Computed values

α-cristobalite SiO₂(101) with a single-silanol density of 4.9 nm⁻², band of the Si-O stretch of OH bonded to Si (the higher in wavenumber of 2 such; one mode per cell) at the reacting site after the step O-Ru(EtCp)* + N2H4 → O-Ru(NHNH2)* + EtCpH (earlier: Ru(EtCp)(dmpd) binds at O-H and loses dmpd as Hdmpd; dmpd = 2,4-dimethylpentadienyl), 1.6 nm² surface cell by r2SCAN+rVV10 (remark: such values missed their lab check in r2SCAN+rVV10; the product may have lower forms) → ω_harm 994 cm⁻¹